{"compound": "cubic diamond (C)", "system": "substitutional Sb (SbC), charge 0, spin 1/2, about C3v symmetry, nucleus: C with 4 C at 1.54 Å, 4.65 Å from the atom with the most spin, mean of 3 alike", "method": "DD-PBE0 on HSE06 geometries", "remark": "the cell is far too small for this state", "¹³C Fermi contact term a [MHz]": 35.7, "anisotropic ¹³C HFC A_aniso (A∥ = A_iso + 2A_aniso) [MHz]": 0.19, "local spin population from Voronoi analysis [electrons]": 0.006}
{"compound": "4H-SiC", "space_group": "P63mc", "system": "S on Si's site, 4H polytype, charge -1, spin 1/2, on the quasi-cubic site of Si, about Cs symmetry, nucleus: C with 3 Si at 1.86 to 1.88 Å and 1 S at 1.92 Å, with the most spin, mean of 2 alike", "method": "r²SCAN on HSE06 geometries", "remark": "in a test radical the isotropic part was over 25% off the all-electron value", "¹³C Fermi contact term a [MHz]": 126, "anisotropic ¹³C HFC A_aniso (A∥ = A_iso + 2A_aniso) [MHz]": 17.4}